DFT results

Task: estimate the PBEsol ΔSCF on r²SCAN+rVV10 geometries result for a surface C atom (bonded to 3 H, and to C of the adsorbate; 1.8 Å below the adsorbate-free surface's top heavy atom) beside reacted acetone (turned into C4H9O (with CH3 from the slab, on Si)) on α-cristobalite SiO2(101) surface with 2.4 OSi(CH3)3 and 2.4 OH groups per nm² (surface coverage 0.61 nm⁻²) (remark: its lab check passed, but had no case like this; one of several forms of this termination; other products may be lower).
Answer: core-level C 1s binding energy (from the vacuum level of the adsorbate-free surface, calibrated to one measured line) 288.91 eV

Task: estimate the rev-vdW-DF2 result for C2 adsorbed on Si-terminated tetragonal WSi2(112).
Answer: shortest bond from adsorbate C to surface Si 1.80 Å, shortest bond from adsorbate C to surface W 2.14 Å and C-C bond length within the adsorbate 1.39 Å

Q: What does PBE0-D3(BJ)//ωB97X-D3(BJ) give for gaseous AlMe2Cl (name: chlorodimethylaluminium (DMAC))?
A: The vertical ionization energy is 9.86 eV and the adiabatic ionization energy is 9.35 eV.

Q: What does ωB97X-D3(BJ) give for the reactant complex of the gas-phase reaction HfCp2Cl2 + Si(OH)(NH2)3 → Hf(OSi(NH2)3)Cp2Cl + HCl (singlet; second reactant: a molecular model of a silanol on nitride; surface modeled: silicon nitride)?
A: The Hf-Cl distance (bond that the reaction breaks) is 2.43 Å, the Hf-Cl Mayer bond order (bond that the reaction breaks) is 0.93, the H-O distance (bond that the reaction breaks) is 0.97 Å, the H-O Mayer bond order (bond that the reaction breaks) is 0.88, the Hf-O distance (bond that the reaction forms) is 4.13 Å and the Hf-O Mayer bond order (bond that the reaction forms) is 0.03.

Task: estimate the ωB97M-V/SMD//B3LYP-D4 result for the aqueous cleavage of the Ge-Si bond of Ge(SiH3)3-SiH3 (a cluster model of SiGe) by OH⁻ (3 further explicit waters, etchant at 1 mol/L, direct path with no adduct) (remark: this method missed its lab check).
Answer: electronic energy of the reactant complex relative to the separated reactants -22.2 kJ/mol, electronic energy of the first transition state relative to the separated reactants (Ge-O forms and Ge-Si breaks) 62.0 kJ/mol, electronic energy of the intermediate relative to the separated reactants (with the bond broken and a new group on the center) 60.6 kJ/mol, electronic energy of the second transition state relative to the separated reactants (H transfer) 84.5 kJ/mol and electronic energy of the product complex relative to the separated reactants -8.3 kJ/mol

Q: What does r²SCAN+rVV10 give for Si-substituted Pca2₁ Hf0.5Zr0.5O2, 6.25% of cation sites ((001) thin film under -2% epitaxial strain, equal biaxial, one Hf15Zr15Si2O64 SQS supercell, single-domain, Cartesian 1 along the longest lattice vector of the polar cell, 3 along +P with fluorite as the zero of polarization) (remark: not checked against measurements)?
A: The elastic constant C44 is 76 GPa, the elastic constant C55 is 51 GPa and the elastic constant C66 is 114 GPa.

Q: What does r²SCAN+rVV10 give for near-interface trivalent silicon (two N back bonds, one O back bond), Si2N2O on Si(001) (3.5 Å into the amorphous Si2N2O from interface 1, total charge 0, reaction: Si-H + HF → Si-F + H2) (remark: one path at one site in one model; the products have a lower arrangement; not checked against measurements)?
A: The reverse barrier is 1.83 eV and the reaction energy (final less initial state) is -0.41 eV.

Q: What does ωB97M-V//ωB97X-D3(BJ) give for the gas-phase ion-pair formation e⁻ + GeHMe2 → GeHMe⁺ + CH3⁻ + e⁻ (remark: not checked against measurements)?
A: The thermochemical threshold energy at 0 K is 10.36 eV.

Task: estimate the ωB97M-V/C-PCM//B3LYP-D4 result for Al–N bond cleavage by aqueous HCl in [Al(OH)3–NH2]⁻ (a cluster model of AlN in alkaline solution) (3 additional explicit water molecules, 1 M preassociated etchant, incoming ligand binds to the metal first) (remark: this method missed its lab check; the metal has fewer neighbors than in many solids, so may react far more easily than its film; the metal may hold too few waters; ωB97M-V's barriers on metals are below measured ones).
Answer: Gibbs energy barrier at 25 °C (largest rise from the reactants or any minimum reached first) 35.6 kJ/mol and log10 of the Eyring rate per bond in s⁻¹ (25 °C, 1 mol/L of preassociated etchant) 6.6

Q: What does ωB97M-V//r²SCAN+rVV10 give for atomic O adsorbed on hydroxylated β-Ga2O3(010), with 5.8 terminal OH and 5.8 bridging OH per nm² (coverage 0.73 per nm², reacted: O2H (with OH from the surface, on Ga)) (remark: not checked against measurements; other products may be lower)?
A: The reactive adsorption energy from the gas (negative if exothermic) is -1.85 eV.

Q: What does PBE0-D3(BJ)//ωB97X-D3(BJ) give for BCl3 + AlH(CH3)2 → BHCl2 + Al(CH3)2Cl (gas-phase ligand exchange) (remark: not checked against measurements)?
A: The transition-state enthalpy at 298 K (relative to the separated reactants, singlet path, step 2 of 2) is -114.5 kJ/mol.

Q: What does HSE06//r²SCAN+rVV10 give for the initially bare surface of amorphous InGaZnO4 with sulfur replacing 1.7 oxygen atoms per square nanometer (simulation cell with a 1.16 nm² cross-section parallel to the surface) (remark: one patch of a glass that a learned potential made)?
A: The shift of the vacuum level from the unmodified surface (against the potential deep in the slab) is 0.10 eV.

Q: What does optB88-vdW//rev-vdW-DF2 give for the reaction WOCl4* + Si* → WOCl3* + SiCl* on the W(110) surface (remark: the same calculation in rev-vdW-DF2 missed its lab check; the barrier may be far too high, as the path may not begin at the reactant's lowest pose)?
A: The activation barrier from the separately adsorbed reactants is 0.78 eV.

Task: estimate the r²SCAN+rVV10 with HSE06 band edges result for substitutional B on the Al site (B_Al) in ordered In0.75Al0.25As (space group P-43m, #215) (chemically ordered alloy, growth conditions giving the lowest formation energy, Δμ(B) = -0.24 eV, Δμ(Al) = -1.22 eV with respect to elemental B and Al) (remark: not checked against measurements).
Answer: formation energy with Fermi level at valence band top (charge 0) 1.44 eV and formation energy with Fermi level in mid gap 1.44 eV

Task: estimate the PBE0-D3(BJ) result for the gas-phase reaction MoOCl4 + SiH4 → Mo(O)HCl3 + SiH3Cl.
Answer: magnitude of the transition state's imaginary frequency 185 cm-1, Si-H distance in the transition state (breaking bond) 1.645 Å, Mo-Cl distance in the transition state (breaking bond) 2.600 Å, Mo-H distance in the transition state (forming bond) 1.812 Å and Cl-Si distance in the transition state (forming bond) 2.457 Å

Q: What does scalar-relativistic PBE0 give for a single gas-phase pair of neutral S and Kr atoms (lowest electronic state found, relative to the separated-atom limit) (remark: not checked against measurements)?
A: The interaction energy (1.8 Å apart) is 3.596 eV, the interaction energy (2 Å apart) is 1.680 eV, the interaction energy (2.2 Å apart) is 1.096 eV, the interaction energy (2.4 Å apart) is 0.960 eV, the interaction energy (2.6 Å apart) is 0.466 eV and the interaction energy (2.8 Å apart) is 0.218 eV.

Task: estimate the r²SCAN+rVV10 result for the reaction Y* + 3 F* + 2 Al(CH3)3(g) → Y vacancy + YF(CH3)2(g) + 2 AlF(CH3)2(g) at a top Y atom (originally bonded to 3 O and 3 F) on fluorinated bixbyite Y2O3(111), with 3.1 F per nm² (1.94 nm² cell) (remark: this method missed its lab check on which materials etch).
Answer: overall reaction energy per atom removed 9.90 eV

Q: What does rev-vdW-DF2 give for CHC adsorbed on Ir(111) precovered with 7.8 O per nm² (1.03 nm² cell)?
A: The net Bader charge on the adsorbate is -0.34 e, the work function change on adsorption is -0.34 eV and the highest harmonic wavenumber of the adsorbate is 3152 cm-1.

Task: estimate the HSE06-D3//r²SCAN+rVV10 result for Hf(NEtMe)4 adsorbed on a free monolayer of MoS2 (not dissociated, surface concentration 0.72E14 cm-2) (remark: not checked against measurements).
Answer: adsorption energy (negative if bound) -1.23 eV

Q: What does B3LYP-D4/C-PCM give for the second intermediate in the aqueous cleavage of the Si-Ge bond of SiH2(GeH3)-GeH3 (a cluster model of SiGe) by HO2⁻ (keeping its O-O bond) (3 further explicit waters, etchant at 1 mol/L, associative path; at this point: with the bond broken and a new group on the center)?
A: The Si-Ge distance (bond to the leaving group) is 4.230 Å, the Si-O distance (new bond) is 1.698 Å and the angle between the new bond and the bond to the leaving group is 76 degrees.

Task: estimate the RPBE + transition-state theory with r²SCAN vibrations result for the Cu adatom on Al-terminated θ-CuAl2(110) (terminating atoms displaced, lowest energy found at the periodicity of the truncated bulk) (remark: the same calculation in r2SCAN missed its lab check on pure metals' adatoms).
Answer: log10 of the defect's own diffusion coefficient in cm²/s at 300 °C (along [1-11]) -6.9, log10 of the surface mass-transport diffusivity δD in cm³/s at 100 °C (along [1-11], stoichiometric crystal) -21.4, log10 of the surface mass-transport diffusivity δD in cm³/s at 300 °C (along [1-11], stoichiometric crystal) -17.6 and log10 of the surface mass-transport diffusivity δD in cm³/s at 400 °C (along [1-11], stoichiometric crystal) -16.6

Task: estimate the r²SCAN result for O-vacancy defect near the interface of an amorphous HfO2 film on amorphous InGaZn4O7 (1.8 Å into the amorphous InGaZn4O7 from interface 1, total charge +1, reaction: H in the O vacancy → the vacancy + H on a nearby anion) (remark: one path at one site in one model; not checked against measurements).
Answer: forward barrier 1.23 eV

Q: What does rev-vdW-DF2 give for MoF4 adsorbed on the Mo (110) facet (remark: this method missed its lab check)?
A: The adsorption energy (negative if bound) is -4.34 eV and the formation energy (against Mo(s), HF(g) and H2(g)) is -3.97 eV.

Q: What does ωB97M-V//r²SCAN+rVV10 with a CCSD(T) cluster correction give for the reaction N-H* + SiHCl3 → N-SiHCl2* + HCl on amorphous Si3N4 with 4.3 NH2 and 4.3 NH per nm² (1.16 nm² cell) (remark: not checked against measurements; its edge-sharing tetrahedra may be unusually reactive; one patch of a glass that a learned potential made; the slab has a lower form)?
A: The reaction energy (from the separated reactants to the separated products) is -0.23 eV.